Q: What does LDA give for TlCdCl (P4/nmm)?
A: The V/N is 27 Å^3/atom.